cubic BaPbO3 [Pm-3m] by DFT (r2SCAN) -> frequency of the highest optical mode at Γ in the computed cell 666.3 cm⁻¹
C₂CaN₂Se₂ [C2/c] by DFT (PBEsol) -> frequency of the highest optical mode at Γ in the computed cell 2021 cm⁻¹
Ga₂Mg₆N [Fm3̄m] by PET-OMat-S (machine-learned potential) -> frequency of the highest optical mode at Γ in the computed cell 464.2 cm⁻¹
CaCdSi [P4/nmm] by PET-OMat-S (machine-learned potential) -> frequency of the highest optical mode at Γ in the computed cell 249.0 cm⁻¹